## CaRh2As2 (I4/mmm)
r2SCAN meta-GGA results
ε″ (interband, 3 eV): 10
ε″ (interband, 5 eV): 6.0

## tetragonal LaPt2CuGa (I-4m2)
r2SCAN meta-GGA results
ε″ (interband, 0.5 eV): 61
ε″ (interband, 0.75 eV): 48
ε″ (interband, 1 eV): 42
ε″ (interband, 1.25 eV): 21
ε″ (interband, 1.5 eV): 15
ε″ (interband, 2 eV): 15

## Mg3Au2 (P-3m1)
r2SCAN meta-GGA results
ε″ (interband, 0.5 eV): 27
ε″ (interband, 0.75 eV): 19
ε″ (interband, 1 eV): 13
ε″ (interband, 1.25 eV): 25
ε″ (interband, 1.5 eV): 14
ε″ (interband, 2 eV): 23

## rhombohedral Zn6Ga12Al (R-3)
r2SCAN meta-GGA results
ε″ (interband, 3 eV): 11
ε″ (interband, 5 eV): 2.6

## orthorhombic Ca2PtSn3 (Fmmm)
r2SCAN meta-GGA results
ε″ (interband, 3 eV): 13
ε″ (interband, 5 eV): 6.2

## orthorhombic Nd2Al3Ge4 (Cmce)
r2SCAN meta-GGA results
ε″ (interband, 3 eV): 23
ε″ (interband, 5 eV): 8.3

## tetragonal CaSc2 (P4/nmm)
r2SCAN meta-GGA results
ε″ (interband, 3 eV): 5.3
ε″ (interband, 5 eV): 3.2

## tetragonal Mg8CuZn4 (I4/m)
r2SCAN meta-GGA results
ε″ (interband, 3 eV): 4.1
ε″ (interband, 5 eV): 1.2

## rhombohedral BaSr2Zn2Si2 (R-3m)
r²SCAN+rVV10 results
ε″ (interband, 3 eV): 6.7
ε″ (interband, 5 eV): 6.1

## orthorhombic NbVB3 (Cmcm)
r2SCAN meta-GGA results
ε″ (interband, 0.5 eV): 92
ε″ (interband, 0.75 eV): 65
ε″ (interband, 1 eV): 43
ε″ (interband, 1.25 eV): 29
ε″ (interband, 1.5 eV): 27
ε″ (interband, 2 eV): 22

## cubic FeRuIrGa (F-43m)
r2SCAN meta-GGA results
ε″ (interband, 0.5 eV): 16
ε″ (interband, 0.75 eV): 18
ε″ (interband, 1 eV): 15
ε″ (interband, 1.25 eV): 9.5
ε″ (interband, 1.5 eV): 14
ε″ (interband, 2 eV): 29

## hexagonal ZrBeSi (P6_3/mmc)
r2SCAN meta-GGA results
ε″ (interband, 0.5 eV): 63
ε″ (interband, 0.75 eV): 42
ε″ (interband, 1 eV): 32
ε″ (interband, 1.25 eV): 26
ε″ (interband, 1.5 eV): 23
ε″ (interband, 2 eV): 21